Computed values

compound & symmetry & case & theory & result \\
\hline
orthorhombic GaAl$_3$P$_2$As$_2$ & Amm2 & Sb at the As position, 1 in 8 & HSE06 & computed widest gap near the Fermi level 1.730 eV; computed gap between filled and empty levels 1.730 eV \\
MgVI4 & R-3m & Sc substituting for Mg, 1 in 4 & PBEsol+DMFT & largest lasting moment of a d shell in the paramagnet 3.015 μB; largest instantaneous moment of a d shell 3.101 μB \\
rhombohedral Mg$_4$Pt$_2$Ag & R$\bar{3}$m & neutral H interstitial, 28-atom cell & r²SCAN & density of states within about 0.4 eV of the Fermi level 0.314 states/eV per atom \\
rhombohedral Co$_3$Cu & R$\bar{3}$m & - & MACE-MPA-0 (machine-learned potential) & formation energy 0.06 eV per atom \\